Computed values

Compound, Theory, Remark, Result
decomposition of surface-bound CH3C(O)2CHC(CH)O to surface-bound CH3C(O)2CHC(C)O and hydrogen adatom on Mo(110), rev-vdW-DF2, -, "C–H distance in the transition state, breaking bond 1.64 Å; magnitude of the imaginary vibrational wavenumber at the saddle point, slab kept rigid 1061 cm-1; net charge on the adsorbate at the saddle point (Bader partitioning) -2.81 e; ZPVE correction to the forward barrier height -0.12 eV"
the gas-phase reaction MoI → Mo + I, a collision-limit estimate on PBE0-D3(BJ), not checked against measurements, log10 of the upper-bound first-order rate constant (s⁻¹) in the high-pressure limit at 200 °C -13.4; log10 of the upper-bound first-order rate constant (s⁻¹) in the high-pressure limit at 300 °C -8.6; log10 of the upper-bound first-order rate constant (s⁻¹) in the high-pressure limit at 400 °C -5.2